{"formula": "chromium(III) phosphate", "sg": "#74", "xc": "r²SCAN+U", "rms displacement at 298 K (Cr, a) [Å]": 0.059, "rms displacement at 298 K (Cr, b) [Å]": 0.056, "rms displacement at 298 K (Cr, c) [Å]": 0.059, "rms displacement at 298 K (P, a) [Å]": 0.062, "rms displacement at 298 K (P, b) [Å]": 0.056, "rms displacement at 298 K (P, c) [Å]": 0.058}
{"formula": "Fe1 In1 La3 S7", "sg": "#173", "xc": "r2SCAN", "rms displacement at 298 K (S, c) [Å]": 0.105, "rms displacement at 298 K (S, perpendicular to c) [Å]": 0.102}
{"formula": "lead uranate", "sg": "#57", "xc": "r2SCAN", "rms displacement at 298 K (Pb, a) [Å]": 0.106, "rms displacement at 298 K (Pb, b) [Å]": 0.104, "rms displacement at 298 K (Pb, c) [Å]": 0.138, "rms displacement at 298 K (U, a) [Å]": 0.077, "rms displacement at 298 K (U, b) [Å]": 0.064, "rms displacement at 298 K (U, c) [Å]": 0.065}
{"formula": "MnGe(BO3)2", "sg": "R-3", "xc": "r²SCAN+U", "rms displacement at 298 K (Mn, c) [Å]": 0.073, "rms displacement at 298 K (Mn, perpendicular to c) [Å]": 0.076, "rms displacement at 298 K (Ge, c) [Å]": 0.061, "rms displacement at 298 K (Ge, perpendicular to c) [Å]": 0.053, "rms displacement at 298 K (B, c) [Å]": 0.074, "rms displacement at 298 K (B, perpendicular to c) [Å]": 0.060}
{"formula": "Cr2 Mn1 Se6", "sg": "#12", "xc": "r²SCAN+rVV10", "rms displacement at 298 K (Mn, a) [Å]": 0.096, "rms displacement at 298 K (Mn, b) [Å]": 0.086, "rms displacement at 298 K (Mn, c) [Å]": 0.099, "rms displacement at 298 K (Cr, a) [Å]": 0.097, "rms displacement at 298 K (Cr, b) [Å]": 0.102, "rms displacement at 298 K (Cr, c) [Å]": 0.105}
{"formula": "La2ZnMnO6", "sg": "P21/c", "xc": "r²SCAN+U", "rms displacement at 298 K (Mn, a) [Å]": 0.056, "rms displacement at 298 K (Mn, b) [Å]": 0.056, "rms displacement at 298 K (Mn, c) [Å]": 0.058, "rms displacement at 298 K (O, a) [Å]": 0.083, "rms displacement at 298 K (O, b) [Å]": 0.088, "rms displacement at 298 K (O, c) [Å]": 0.085}
{"formula": "Cd1 Cs1 Sm1 Te3", "sg": "#63", "xc": "r²SCAN+rVV10", "rms displacement at 298 K (Cd, a) [Å]": 0.129, "rms displacement at 298 K (Cd, b) [Å]": 0.155, "rms displacement at 298 K (Cd, c) [Å]": 0.120, "rms displacement at 298 K (Te, a) [Å]": 0.115, "rms displacement at 298 K (Te, b) [Å]": 0.128, "rms displacement at 298 K (Te, c) [Å]": 0.118}
{"formula": "titanium diantimonide", "sg": "#140", "xc": "r2SCAN", "rms displacement at 298 K (Ti, c) [Å]": 0.074, "rms displacement at 298 K (Ti, perpendicular to c) [Å]": 0.067, "rms displacement at 298 K (Sb, c) [Å]": 0.094, "rms displacement at 298 K (Sb, perpendicular to c) [Å]": 0.071}